{"formula": "TiAl", "sg": "P4/mmm", "case": "Ar trapped at a vacancy of Ti, Ar next to 4 Ti and 8 Al", "xc": "RPBE on rescaled r²SCAN geometries", "remark": "not checked against measurements; run without spin, though r2SCAN would give the crystal moments", "ZPE-uncorrected E_bind(Ar_i–vacancy) with attraction taken as positive [eV]": 4.14, "zero-point-corrected vacancy binding energy E_bind of interstitial Ar (ZPE from r2SCAN, positive when binding is favorable) [eV]": 4.17}